Calculations on MoF₅* + SiI₃* -> MoF₄* + SiFI₃* on Si-terminated tetragonal MoSi₂ (112) with harmonic transition-state theory on r2SCAN+rVV10//rev-vdW-DF2 (remark: the same calculation in rev-vdW-DF2 missed its lab check on barriers; an adsorbate has partly split; only an estimate, as no saddle converged) yield a log10 of the backward rate constant in s⁻¹ (300 °C, per site at unit coverages) of -20.1. Calculations on an O atom (bonded to 3 In and 1 Zn; 2.63 Å from the defect) at an O vacancy holding one H (charge +1; as H on metal; the missing O was bonded to 4 In; nearest metals In at 2.1 Å, In at 2.2 Å, In at 2.2 Å, In at 2.4 Å and Zn at 3.5 Å) in amorphous In-Zn-O with In:Zn = 1:1 with HSE06 on r2SCAN geometries (remark: such values missed their lab check; a learned potential made the glass; the sign means little, as η is near 1) yield a quadrupole coupling C_Q of ¹⁷O of 2.83 MHz. With LAK on r2SCAN geometries, we obtain for an O atom (bonded to 4 In; 3.01 Å from the defect) at an O vacancy holding one H (charge -1; as H on metal; the missing O was bonded to 3 In; nearest metals In at 2.1 Å, In at 2.4 Å, In at 2.5 Å, In at 3.2 Å and In at 3.6 Å) in amorphous In2O3 (remark: such values missed their lab check; a learned potential made the glass; it may ionize in a larger cell; metals trap two of the electrons, and in HSE06 such forms are almost never as stable as charge +1; includes a lasting rearrangement of the glass) a quadrupole coupling C_Q of ¹⁷O of -3.00 MHz. With r2SCAN-D4//ωB97X-D3(BJ), we obtain for the gas-phase ion-pair formation e⁻ + SiH2(vinyl) → SiH2⁻ + C2H3⁺ + e⁻ (remark: not checked against measurements) a thermochemical threshold energy at 0 K of 10.75 eV. Calculations on the gas-phase atomization of ScBr to Sc + Br with r2SCAN-D4//ωB97X-D3(BJ) (remark: not checked against measurements; includes a large, rough spin-orbit shift; a ground state's spin is unsure) yield a bond dissociation energy at 0 K of 4.38 eV. With optB88-vdW//rev-vdW-DF2, we obtain for SiHOCH3 adsorbed on Si-terminated TaSi2(10-12) (remark: the same calculation in rev-vdW-DF2 missed its lab check; the surface itself rearranges) a formation energy (against CH4(g), H2O(g), SiH4(g) and H2(g)) of -0.58 eV. Calculations on C6* chain formation from the C6* ring on silicon-terminated NiSi₂(111) (chain-C6: a chain of bare carbon atoms, ring-C6: a ring of bare carbon atoms) with RPBE//rev-vdW-DF2 (remark: the surface itself rearranges) yield an activation barrier from the adsorbed reactant of 0.63 eV. With PBE0-D3(BJ)//ωB97X-D3(BJ), we obtain for the gas-phase dissociative electron attachment e⁻ + WEtF5 → WEtF4⁻ + F (remark: not checked against measurements) a thermochemical threshold energy at 0 K of 2.40 eV. Calculations on an O atom (bonded to 1 In and 2 Zn; 2.83 Å from the defect) at an O vacancy holding one H (charge -1; as H on metal; the missing O was bonded to 3 In and 1 Ga; nearest metals Ga at 2.0 Å, Ga at 2.2 Å, In at 2.3 Å, In at 2.3 Å and In at 2.9 Å) in amorphous InGaZnO4 with r²SCAN (remark: such values missed their lab check; a learned potential made the glass; metals trap two of the electrons, and in HSE06 such forms are almost never as stable as charge +1; includes a lasting rearrangement of the glass; the sign means little, as η is near 1) yield a quadrupole coupling C_Q of ¹⁷O of -3.93 MHz and a field-gradient asymmetry η of 0.96. Calculations on SiI⁻ → I⁻ + Si (gas phase) with ωB97M-V//ωB97X-D3(BJ) (remark: not checked against measurements) yield a dissociation energy at 0 K of 1.48 eV. With r²SCAN, we obtain for an interstitial La impurity in a-Si:H with hydrogen concentration of 10 at.% (charge state +1, EF at midgap, averaged over the lowest-energy site of each cell) (remark: not checked against measurements; a learned potential made the glass; the glass settled further in some cells) a solution energy (against bulk La) of -2.05 eV and a solution energy (against a free La atom) of -5.98 eV. With one-shot HSE06 on r2SCAN+rVV10 orbitals and geometries, we obtain for a free-standing (100) film of 12 cation layers cut from rock salt (Fm-3m) GaN (bare) (remark: not checked against measurements; the k-mesh can miss a band edge) an ionisation energy (mean of both faces) of 5.28 eV, an electron affinity (mean of both faces) of 4.01 eV and a calculated band gap (counting any surface states) of 1.27 eV. With r2SCAN-D4//ωB97X-D3(BJ), we obtain for the gas-phase dissociative ionization e⁻ + Ta(NtBu)(NMe2) → Ta(NMe2)⁺ + NtBu + 2 e⁻ (remark: not checked against measurements; a ground state's spin is unsure) a thermochemical threshold energy at 0 K of 12.13 eV. With optB88-vdW//r2SCAN+rVV10, we obtain for the reaction [C4H9S]* + Hf(NMe2)4 → NMe2* + [C4H9S]Hf(NMe2)3 (Hf(NMe2)4 = tetrakis(dimethylamido)hafnium) at a full inhibitor layer of butanethiol (bound by BuSH + OH* → C4H9S* + H2O; 3.3 per nm²), less one molecule per cell, on amorphous HfO2 with 6.7 OH per nm² (1.19 nm² cell) (remark: not checked against measurements; from a constrained structure, not a true saddle; one patch of a glass that a learned potential made; the products lie above the transition state; the top may be a constrained point on the way into the layer) a transition-state energy (relative to the separated reactants) of -0.53 eV. With LDA on r2SCAN+rVV10 geometries, we obtain for a T-phase (P4mm) BaTiO₃ (001) layer between two grounded Pd (001) contacts (17 cation planes thick, ending in BaO, fcc Pd strained to fit the film, abrupt single-domain model) (remark: the same calculation in HSE06 missed its lab check) an electron barrier (interface that the polarization points away from) of 1.00 eV, an electron barrier (interface that the polarization points toward) of 0.72 eV, a hole barrier (interface that the polarization points away from) of 0.77 eV and a hole barrier (interface that the polarization points toward) of 1.05 eV. Calculations on the gas-phase reaction Al(N(CH3)2)2(acac) → Al(N(CH3)2)(acac) + N(CH3)2 (acac: acetylacetonate) with a collision-limit estimate on PBE0-D3(BJ) with Lindemann falloff (remark: not checked against measurements) yield a log10 of an upper bound on the rate constant in s⁻¹ (300 °C, in 100 Pa of N2) of -11.9.